Simulation summary

Compound	Symmetry	lab value	Method	Result
Li6MgSn2	P-3m1	-	r2SCAN	density 3.13 g/cm³; cohesive energy 2.35 eV/atom; states at Fermi level 0.13 per eV per atom
Cr4Sb3AsO16	Fmmm, orthorhombic	-	r²SCAN+U	density 5.97 g/cm³; energy above competing phases 20 meV/atom
N-phase NaNbO3	-	NaNbO3 (orthorhombic, Pbcm): density = 4.55 g/cm³	r2SCAN	density 4.55 g/cm³; energy above competing phases -51 meV/atom; cohesive energy 5.95 eV/atom
Li4Ba7Co4O17	P-43m, cubic	-	r²SCAN+U	density 4.54 g/cm³; energy above competing phases 121 meV/atom